When C-covered hcp Ru(11-20), 7.5 C atoms nm⁻², random deposition followed by annealing (averaged over 2 configurations, surface cell area 80 Å²) is calculated with PBEsol + Boltzmann transport (remark: the same calculation in r2SCAN missed its lab check), the diffusivity of surface scattering, 1 - p (0 if perfectly specular) is 0.822, the thickness-normalized surface resistivity contribution, Δρ·t per surface, thick film, current-direction average is 6.35 μΩ cm nm, the Δρ·d per surface, thick-film limit, I ∥ [0001] is 3.58 μΩ cm nm and the Δρ·d per surface, thick-film limit, I ∥ [1-100] is 9.14 μΩ cm nm.

When the ligand transfer F* + BBr3 → Br* + BFBr2, which hands Br to a top Si atom (originally bonded to 3 O and 1 F) on α-cristobalite SiO2(101) with 4.9 F per nm² (1.63 nm² cell) is calculated with RPBE//r²SCAN+rVV10 (remark: r2SCAN+rVV10 missed its lab check on barriers), the reaction barrier with respect to the adsorbed reactant is 1.54 eV, the ΔETS (relative to the separated reactants) is 1.81 eV, the transition-state energy relative to the adsorbed products is 1.62 eV and the largest cumulative energy rise from any state to a later one on the reaction and desorption pathway is 1.81 eV.

We ran r²SCAN on r²SCAN+rVV10 geometries on a surface O atom (bonded to Al, and to W of the adsorbate; 0.5 Å above the adsorbate-free surface's top heavy atom) beside the adsorbed product of the step O-H* + WF6 → O-WF5* + HF on hydroxylated α-Al2O3(0001) surface with 15.3 bridging OH groups per nm² (surface coverage 0.73 nm⁻²) (remark: the product may have lower forms) and found that its net Bader charge of the oxygen atom in the ground state is -1.11 e and its Bader charge on O in the core-hole state, including the charge of the hole is -0.70 e.

When the aqueous half-reaction [FeCl2(H2O)4]⁺ + e⁻ ⇌ [FeCl2(H2O)4] is calculated with ωB97M-V/C-PCM//B3LYP-D4 with no outer waters and a literature proton hydration energy (remark: the same calculation in ωB97M-V/SMD missed its lab check), the standard potential E° vs. SHE is 1.51 V.

We ran r²SCAN+rVV10 on a free-standing (112) film of 8 cation layers cut from tetragonal (P42/nmc) HfO2 (indexed on a 3.6 × 3.6 × 5.2 Å cell, at +1.5% biaxial strain, bare) (remark: this method missed its lab check; it may have no barrier to the lower form; only metastable) and found that its Δd_1,2/d_bulk (cation layers counted from the higher-vacuum-level face) is -8.0 %, its Δd_2,3/d_bulk (cation layers counted from the higher-vacuum-level face) is 1.8 %, its Δd_3,4/d_bulk (cation layers counted from the higher-vacuum-level face) is -2.6 %, its Δd_4,5/d_bulk (cation layers counted from the higher-vacuum-level face) is 0.5 %, its Δd_5,6/d_bulk (cation layers counted from the higher-vacuum-level face) is -2.4 % and its Δd_6,7/d_bulk (cation layers counted from the higher-vacuum-level face) is 9.0 %.

We ran rev-vdW-DF2//r²SCAN+rVV10 on SiH3(NMe2) adsorbed on a free monolayer of MoS2, with one top S in 16 missing (associative (non-dissociative) adsorption at 0.72 nm⁻²) (remark: not checked against measurements) and found that its adsorption energy, defined as E(adsorbate/surface) − E(surface) − E(free adsorbate) is -0.47 eV.

We ran DD-PBE0 on HSE06 geometries on substitutional nickel (NiSi) in c-Si (charge -1, spin 1/2, about Cs symmetry, nucleus: Si with 1 Ni at 2.24 Å and 3 Si at 2.30 to 2.38 Å, 2.24 Å from the atom with the most spin) (remark: not the lowest state that a search found; the ground state is unsure) and found that its integrated spin magnetization in the atom's Voronoi volume is 0.013 electrons.

We ran r²SCAN on r²SCAN+rVV10 geometries on the reaction Si-O + HF → Si-F + H-O of one molecule with one Si-O bond in a-Al2SiO5 (site-averaged over 2 representative bonds) (remark: barely checked against measurements; a learned potential made the glass; probably about 0.2 eV too low, to judge by coupled cluster on molecules; the search is unsure in glasses with a metal; the molecule may have easier ways to react; includes the molecule's move from another atom, where it may react more easily) and found that its activation energy Ea from the lowest-energy pre-reaction state at the bond is 1.36 eV.